[HSE06] alpha-Al2O3 in R-3c, Si on Al's site next to Zr on Al's site, charge +1, spin 1/2, about C1 symmetry, nucleus: Al with 6 O at 1.83 to 2.03 Å, 3.53 Å from the atom with the most spin (remark: this charge is never the stable one): quadrupole coupling eQVzz/h of ²⁷Al = -7.22 MHz, field-gradient asymmetry η = 0.32, net spin on the atom (in its Voronoi cell) = 0.005 electrons, net s spin on the atom (in its PAW sphere) = 0.003 electrons, net p spin on the atom (in its PAW sphere) = 0.002 electrons, net d spin on the atom (in its PAW sphere) = 0.001 electrons
[HSE06] aluminum nitride (AlN), complex formed by a Mg atom occupying an Al lattice site and a vacancy on the Al sublattice, charge -1, spin 3/2, about Cs symmetry, nucleus: Al with 4 N at 1.86 to 1.89 Å, 5.01 Å from the atom with the most spin, mean of 2 alike: quadrupole coupling eQVzz/h of ²⁷Al = -2.79 MHz, field-gradient asymmetry η = 0.81, net spin on the atom (in its Voronoi cell) = -0.001 electrons, net s spin on the atom (in its PAW sphere) = -0.003 electrons, net p spin on the atom (in its PAW sphere) = -0.005 electrons, net d spin on the atom (in its PAW sphere) = 0.004 electrons